Simulation summary

Q: What does dielectric-dependent r²SCAN hybrid on r²SCAN geometries give for O interstitial at the As-core 30° Shockley partial dislocation in GaAs (F-43m) (Burgers vector 1/6⟨112⟩, line along ⟨110⟩, glide plane (111), core structure: glide set, with its core atoms paired along the line, one defect per 16.0 Å of line) (remark: the same calculation in r2SCAN missed its lab check in Si)?
A: The defect–dislocation interaction energy at defect charge q = 0, with attraction counted as positive is 0.83 eV.

Q: What does r2SCAN give for Mg_Si substitutional defect at a 90° Shockley partial with C core in SiC (F-43m) (Burgers vector 1/6⟨112⟩, line along ⟨110⟩, glide plane (111), core structure: glide set, with the double-period reconstruction, one defect per 12.3 Å of line) (remark: this method missed its lab check in Si)?
A: The E_b to the dislocation (E_b > 0 attractive), E_F − E_VBM = 0.52 eV is 1.88 eV and the E_b to the dislocation (E_b > 0 attractive), E_F − E_VBM = 1.72 eV is 1.10 eV.

Task: estimate the HSE06 on r²SCAN geometries result for Ta_Si at the 30° Shockley partial in Si (Fd-3m) (Burgers vector 1/6⟨112⟩, line along ⟨110⟩, glide plane (111), core structure: glide set, with its core atoms paired along the line, one defect per 15.4 Å of line) (remark: the same calculation in r2SCAN missed its lab check).
Answer: E_b to the dislocation (E_b > 0 attractive), E_F − E_VBM = 0.16 eV 1.48 eV and E_b to the dislocation (E_b > 0 attractive), E_F − E_VBM = 1.11 eV 0.92 eV